{"compound": "methylated amorphous SiO2 (a model of SiOCH), with 2.8 Si-CH3 and 1.4 OH per nm²", "system": "reaction Ru(tmm)(CO)3 → Ru(tmm)(CO)2* + CO (Ru(tmm)(CO)3 = tricarbonyl(trimethylenemethane)ruthenium), 1.45 nm² cell, gas at 10 Pa", "method": "transition-state theory on r2SCAN+rVV10", "remark": "this method missed its lab check on sticking probabilities; one patch of a glass that a learned potential made; the slab may have a lower form; with estimated vibrations", "log10 of the prefactor of the reaction from the adsorbed state in s⁻¹ at 250 °C": 13.0, "log10 of the surface reaction rate constant relative to the adsorbed state, k in s⁻¹, T = 250 °C": -4.3}